DFT results

According to LAK on r²SCAN geometries, a Ga atom (bonded to 4 O; 3.20 Å from the defect) at an O vacancy holding one H (charge -1; as H on metal; the missing O was bonded to 1 In, 1 Ga and 1 Zn; nearest metals Zn at 1.6 Å, Ga at 2.0 Å, In at 2.5 Å, Ga at 3.2 Å and Zn at 3.7 Å) in low-density amorphous InGaZnO4 (4.75 g/cm³) (remark: such values missed their lab check; a learned potential made the glass; metals trap two of the electrons, and in HSE06 such forms are almost never as stable as charge +1) has a ⁷¹Ga quadrupolar coupling constant C_Q of 14.5 MHz.
According to LAK on r²SCAN geometries, a Ga atom (bonded to 5 O; 3.18 Å from the defect) at an O vacancy holding one H (charge -1; as H on metal; the missing O was bonded to 3 Ga; nearest metals Ga at 1.4 Å, In at 2.1 Å, Zn at 2.4 Å, Ga at 3.3 Å and Ga at 3.4 Å) in amorphous phase of In-Ga-Zn-O with 1:3:2 cation stoichiometry (remark: such values missed their lab check; a learned potential made the glass; metals trap two of the electrons, and in HSE06 such forms are almost never as stable as charge +1) has a ⁷¹Ga quadrupolar coupling constant C_Q of 20.7 MHz.
According to LAK on r²SCAN geometries, a Ga atom (bonded to 4 O; 2.54 Å from the defect) at interstitial H (charge +1; as a hydroxyl; nearest metals Ga at 2.5 Å, Ga at 2.5 Å, In at 2.6 Å, Ga at 2.7 Å and In at 3.1 Å) in amorphous phase of In-Ga-Zn-O with 2:2:1 cation stoichiometry (remark: such values missed their lab check; a learned potential made the glass) has a ⁷¹Ga quadrupolar coupling constant C_Q of -11.7 MHz.
According to LAK on r²SCAN geometries, a Ga atom (bonded to 5 O; to 4 O without the defect; 3.84 Å from the defect) at interstitial H (charge -1; as H on metal; nearest metals Ga at 1.6 Å, Ga at 1.9 Å, Ga at 2.6 Å, Zn at 2.7 Å and Zn at 3.2 Å) in amorphous gallium-zinc oxide (2:1 Ga:Zn) (remark: such values missed their lab check; a learned potential made the glass; usually not the lowest form at this charge) has a ⁷¹Ga quadrupolar coupling constant C_Q of -10.5 MHz.
According to DFT-r2SCAN, a Ga atom (bonded to 6 O; 3.75 Å from the defect) at an O vacancy holding one H (charge +1; as H on metal; the missing O was bonded to 3 In and 1 Ga; nearest metals Ga at 1.8 Å, In at 2.3 Å, In at 2.4 Å, Ga at 3.2 Å and In at 3.3 Å) in amorphous In-Ga oxide (In:Ga = 1:1) (remark: such values missed their lab check; a learned potential made the glass) has a ⁷¹Ga quadrupolar coupling constant C_Q of -15.3 MHz and a quadrupole asymmetry parameter η of 0.86.
At the LAK on r²SCAN geometries level, a Ga atom (with a share of the trapped electrons; neighbours O at 1.91, 1.93 and 1.95 Å; nearest metal Ga at 2.45 Å; 1.14 Å from the defect) at an O vacancy holding one H (charge -1; as H on metal; the missing O was bonded to 3 Ga; nearest metals Ga at 1.1 Å, Ga at 1.6 Å, Ga at 2.5 Å, Ga at 3.1 Å and Ga at 3.4 Å) in a-Ga2O3 (remark: such values missed their lab check; a learned potential made the glass; metals trap two of the electrons, and in HSE06 such forms are almost never as stable as charge +1) shows a ⁷¹Ga quadrupolar coupling constant C_Q of -17.1 MHz and a quadrupole asymmetry parameter η of 0.58.
At the LAK on r²SCAN geometries level, a Ga atom (bonded to 4 O; 3.49 Å from the defect) at an O vacancy (charge +2; the missing O was bonded to 3 In and 1 Ga; nearest metals In at 2.4 Å, In at 2.4 Å, In at 2.7 Å, Ga at 3.0 Å and Ga at 3.5 Å) in amorphous indium-gallium oxide (3:1 In:Ga) (remark: such values missed their lab check; a learned potential made the glass; includes a lasting rearrangement of the glass) shows a ⁷¹Ga quadrupolar coupling constant C_Q of 17.1 MHz.
According to DFT-r2SCAN, a Ga atom (bonded to 4 O at 1.84 to 1.88 Å) (the higher in coupling of 2 such) in amorphous indium-gallium oxide (1:5 In:Ga) (quenched structure 1, no defects) (remark: such values missed their lab check; a learned potential made the glass) has a ⁷¹Ga quadrupolar coupling constant C_Q of 26.3 MHz and a quadrupole asymmetry parameter η of 0.22.